r²SCAN predicts that Al6C3N2 (R-3m) has a density of 3.15 g/cm³ and a cohesive energy of 5.58 eV/atom. In the lab, it shows a density of 3.04 g/cm³.
r²SCAN gives MgRh6Ge4 (#187) a density of 9.35 g/cm³, an energy above competing phases of 2 meV/atom, a cohesive energy of 5.10 eV/atom and a states at Fermi level of 0.38 per eV per atom.
r²SCAN predicts that BaIn2O4 (#13) has a density of 6.17 g/cm³, an energy above competing phases of 24 meV/atom and a cohesive energy of 4.75 eV/atom.
r²SCAN gives LiBa2CaBiI4 (Cmc21) a density of 4.94 g/cm³, an energy above competing phases of 64 meV/atom and a cohesive energy of 3.32 eV/atom.
r²SCAN gives Cs2CdSiO4 (#82) a density of 5.24 g/cm³, an energy above competing phases of 11 meV/atom and a cohesive energy of 4.48 eV/atom.
r2SCAN+rVV10 gives indium oxyfluoride (InOF) (#166) a density of 7.09 g/cm³ and a cohesive energy of 4.42 eV/atom. Experiment gives InOF (Fddd) a density of 6.6 g/cm³.
r²SCAN predicts that PrMg (Pm-3m) has a density of 4.55 g/cm³, an energy above competing phases of -17 meV/atom and a states at Fermi level of 1.04 per eV per atom.
r²SCAN gives zinc aluminum telluride (ZnAl2Te4) (#82) a density of 4.81 g/cm³, an energy above competing phases of -15 meV/atom and a cohesive energy of 3.11 eV/atom. When it is measured, the density is 4.95 g/cm³ (defect chalcopyrite (uncertain)).
r²SCAN predicts that Li6O2Te (#227) has a density of 2.83 g/cm³, an energy above competing phases of 37 meV/atom and a cohesive energy of 3.62 eV/atom.
r²SCAN predicts that Ac8(AsO3)7(AsO4) (#6) has a density of 7.50 g/cm³, an energy above competing phases of 25 meV/atom and a cohesive energy of 5.66 eV/atom.
r²SCAN predicts that perovskite potassium magnesium trifluoride (#221) has a density of 3.19 g/cm³, an energy above competing phases of -24 meV/atom and a cohesive energy of 4.61 eV/atom. In the lab, it shows a density of 3.15 g/cm³ (perovskite).
r²SCAN predicts that Ti2InB2 (#187) has a density of 5.98 g/cm³, an energy above competing phases of -24 meV/atom, a cohesive energy of 5.63 eV/atom and a states at Fermi level of 0.27 per eV per atom.
r²SCAN predicts that ZrZn (#221) has a density of 7.09 g/cm³, an energy above competing phases of -30 meV/atom, a cohesive energy of 3.90 eV/atom and a states at Fermi level of 0.16 per eV per atom.
r²SCAN predicts that NbIrSn (#189) has a density of 12.19 g/cm³, an energy above competing phases of 391 meV/atom, a cohesive energy of 5.87 eV/atom and a states at Fermi level of 0.18 per eV per atom.
PBE gives L21 YPd2In a density of 8.79 g/cm³, an energy above competing phases of -21 meV/atom, a cohesive energy of 4.30 eV/atom and a states at Fermi level of 0.52 per eV per atom.
r2SCAN+rVV10 gives SrBr2 (Pnma) a density of 4.57 g/cm³, an energy above competing phases of -829 meV/atom and a cohesive energy of 4.06 eV/atom. Experimentally, SrBr2 (P4/n) has a cohesive energy of 271.8 kcal/mol (298 K). Experimentally, SrBr2 (tetragonal, P4/n) has a density of 4.216 g/cm³ (298 K).
r²SCAN predicts that LiCd7PdRh15O32 (#160) has a density of 7.27 g/cm³, an energy above competing phases of 11 meV/atom and a cohesive energy of 4.35 eV/atom.
r²SCAN gives UAu2Sn (#139) a density of 14.03 g/cm³, an energy above competing phases of -71 meV/atom, a cohesive energy of 4.33 eV/atom and a states at Fermi level of 0.42 per eV per atom.
r²SCAN predicts that Cs2Pt3CdTl4 (R-3m) has a density of 9.74 g/cm³, an energy above competing phases of -32 meV/atom, a cohesive energy of 3.07 eV/atom and a states at Fermi level of 0.27 per eV per atom.
r2SCAN+rVV10 predicts that Li3TaTe4 (#215) has a density of 4.27 g/cm³, an energy above competing phases of 90 meV/atom and a cohesive energy of 3.64 eV/atom.
r²SCAN gives ThScGe (#139) a density of 7.86 g/cm³, a cohesive energy of 5.34 eV/atom and a states at Fermi level of 0.665 per eV per atom.
r2SCAN+rVV10 predicts that hexagonal tungsten disulphide has a density of 6.96 g/cm³, an energy above competing phases of 24 meV/atom and a cohesive energy of 5.74 eV/atom. As measured, it has a density of 7.51 g/cm³ and a cohesive energy of 5.71 eV per atom (heats of formation).
LDA predicts that Mg2PtAg (#225) has a density of 9.25 g/cm³ and a states at Fermi level of 0.31 per eV per atom.
r2SCAN+D4 predicts that HgZnPo2O6 (R3) has a density of 9.16 g/cm³ and an energy above competing phases of 74 meV/atom.